{"formula": "surface reaction CH2C(C)NH2_ads → CHC(C)NH2_ads + H_ads on single-crystal Co(0001)", "xc": "optB88-vdW//rev-vdW-DF2", "remark": "not checked against measurements", "reaction energy (each species adsorbed separately) [eV]": -0.06}
{"formula": "reaction Al(iPr-amd)I2* → Al(iPr-amd)I* + I* on Al-terminated θ-CuAl2(001)", "case": "iPr-amd: N,N'-diisopropylacetamidinate", "xc": "optB88-vdW//rev-vdW-DF2", "remark": "this method puts whole depositions too far uphill", "reaction energy (each species adsorbed separately) [eV]": -0.43}
{"formula": "surface reaction CCHCHCHC_ads → CCHCHCC_ads + H_ads on single-crystal Rh(211)", "xc": "RPBE//rev-vdW-DF2", "remark": "not checked against measurements", "reaction energy (each species adsorbed separately) [eV]": 0.51}
{"formula": "otherwise hydrogen-covered Si0.75Ge0.25(001)-(2×1) surface, epitaxially strained to the Si lattice parameter (−1.0%)", "case": "reaction Cl* + H* → HCl(g) (recombinative desorption) at the two atoms of one dimer (Si-Cl and Si-H), 2.36 nm² cell", "xc": "r2SCAN+rVV10", "remark": "not checked against measurements; one random arrangement of the alloy", "reaction energy (to the separated products) [eV]": 3.04, "reaction energy (to the adsorbed products, before desorption) [eV]": 2.80, "desorption energy of the gaseous product [eV]": 0.24}
{"formula": "surface reaction SiI2(CH3)2_ads → SiI(CH3)2_ads + I_ads on single-crystal Cu(111)", "xc": "rev-vdW-DF2", "remark": "not checked against measurements; an adsorbate has partly split", "reaction energy (each species adsorbed separately) [eV]": -1.29}
{"formula": "surface reaction C2H5_ads → CH3CH_ads + H_ads on single-crystal Mo(111)", "xc": "RPBE//rev-vdW-DF2", "remark": "not checked against measurements", "reaction energy (each species adsorbed separately) [eV]": -0.07}
{"formula": "the reaction Ni(tmeda)Cl2* + H* → Ni(tmeda)Cl* + HCl* on Ni-terminated δ-Ni2Si(100) (axes b < a < c)", "case": "tmeda: tetramethylethylenediamine", "xc": "RPBE//rev-vdW-DF2", "remark": "this method puts whole depositions too far uphill", "reaction energy (each species adsorbed separately) [eV]": 0.01}
{"formula": "methyl-terminated amorphous SiO2 with residual OH (2.8 Si-CH3 and 1.4 OH per nm²), a model of SiOCH", "case": "reaction O-H* + SiH3Cl → O-SiH2Cl* + H2, 1.45 nm² cell", "xc": "optB88-vdW//r2SCAN+rVV10", "remark": "not checked against measurements; one patch of a glass that a learned potential made; the slab may have a lower form", "reaction energy (from the separated reactants to the adsorbed products) [eV]": -1.39, "reaction energy (from the separated reactants to the separated products) [eV]": -1.27, "desorption energy of the gaseous product [eV]": 0.12}